Computed values

Q: What does r2SCAN give for AlSO₄F [C2/c, monoclinic]?
A: The unsigned quadrupole coupling constant (QCC) of S is 1.66 MHz, the highest nuclear quadrupole resonance frequency of sulfur is 0.832 MHz, the electric field gradient (EFG) Vzz at fluorine nuclei is 11.6 ×10²¹ V/m² and the η of the EFG at F is 0.21.

Task: estimate the r2SCAN result for LaYPd2Ga2 [P-3m1].
Answer: unsigned quadrupole coupling constant (QCC) of Ga 58.2 MHz and highest nuclear quadrupole resonance frequency of gallium 29.1 MHz

Task: estimate the r2SCAN result for GdCoC2 [Amm2].
Answer: unsigned quadrupole coupling constant (QCC) of Co 93.0 MHz, highest nuclear quadrupole resonance frequency of cobalt 19.8 MHz, electric field gradient (EFG) Vzz at carbon nuclei -2.86 ×10²¹ V/m² and η of the EFG at C 0.96

Q: What does r2SCAN+U+rVV10 give for MnMg₃Cl₈ [R-3m, rhombohedral]?
A: The unsigned quadrupole coupling constant (QCC) of Mn is 7.45 MHz and the highest nuclear quadrupole resonance frequency of manganese is 2.23 MHz.

Q: What does r2SCAN give for Ag₈Mg₂Sc [C2/m, monoclinic]?
A: The unsigned quadrupole coupling constant (QCC) of Mg is 1.85 MHz and the highest nuclear quadrupole resonance frequency of magnesium is 0.528 MHz.

Q: What does r2SCAN+rVV10 give for NaAg2SbS4 [I-42m]?
A: The unsigned quadrupole coupling constant (QCC) of S is 29.7 MHz and the highest nuclear quadrupole resonance frequency of sulfur is 15.2 MHz.

Q: What does r2SCAN give for Sc2ZrNi4Si4 [Immm]?
A: The unsigned quadrupole coupling constant (QCC) of Zr is 5.52 MHz, the highest nuclear quadrupole resonance frequency of zirconium is 1.63 MHz, the electric field gradient (EFG) Vzz at nickel nuclei is -2.83 ×10²¹ V/m², the η of the EFG at Ni is 0.41, the unsigned quadrupole coupling constant (QCC) of Ni is 11.1 MHz and the highest nuclear quadrupole resonance frequency of nickel is 5.70 MHz.

Task: estimate the r2SCAN+rVV10 result for CuNaK₄O₂S [P4/mmm, tetragonal].
Answer: unsigned quadrupole coupling constant (QCC) of Na 10.9 MHz, highest nuclear quadrupole resonance frequency of sodium 5.43 MHz, electric field gradient (EFG) Vzz at copper nuclei -9.96 ×10²¹ V/m², η of the EFG at Cu 0.00, unsigned quadrupole coupling constant (QCC) of Cu 53.0 MHz and highest nuclear quadrupole resonance frequency of copper 26.5 MHz

Q: What does r2SCAN+rVV10 give for C₇H₉Cl₃GaN [P-1, triclinic]?
A: The unsigned quadrupole coupling constant (QCC) of Ga is 4.22 MHz and the highest nuclear quadrupole resonance frequency of gallium is 2.15 MHz.

Task: estimate the r2SCAN result for TiTaSnC [P-6m2].
Answer: unsigned quadrupole coupling constant (QCC) of Ta 684 MHz, highest nuclear quadrupole resonance frequency of tantalum 147 MHz, electric field gradient (EFG) Vzz at carbon nuclei 0.16 ×10²¹ V/m² and η of the EFG at C 0.00

Q: What does r2SCAN+rVV10 give for Ac₂SeS₂ [P-3m1, trigonal]?
A: The unsigned quadrupole coupling constant (QCC) of S is 0.767 MHz and the highest nuclear quadrupole resonance frequency of sulfur is 0.384 MHz.

Q: What does r2SCAN give for Zn₂PtPd₂ [Cmmm, orthorhombic]?
A: The unsigned quadrupole coupling constant (QCC) of Zn is 3.46 MHz and the highest nuclear quadrupole resonance frequency of zinc is 1.02 MHz.

Q: What does r2SCAN+rVV10 give for C38H30Cl2O2P2Ru [P-1]?
A: The unsigned quadrupole coupling constant (QCC) of Cl is 42.6 MHz and the highest nuclear quadrupole resonance frequency of chlorine is 21.3 MHz.

Q: What does r2SCAN give for Al₄CuPdSr₂ [Amm2, orthorhombic]?
A: The unsigned quadrupole coupling constant (QCC) of Cu is 10.2 MHz and the highest nuclear quadrupole resonance frequency of copper is 5.82 MHz.

Q: What does r2SCAN+rVV10 give for Cs₈HBr₄Cl₃ [R-3m, rhombohedral]?
A: The unsigned quadrupole coupling constant (QCC) of Cl is 0.541 MHz and the highest nuclear quadrupole resonance frequency of chlorine is 0.289 MHz.

Q: What does r2SCAN+rVV10 give for C₈H₇IO₂Ru [P-1, triclinic]?
A: The unsigned quadrupole coupling constant (QCC) of I is 1125 MHz and the highest nuclear quadrupole resonance frequency of iodine is 337 MHz.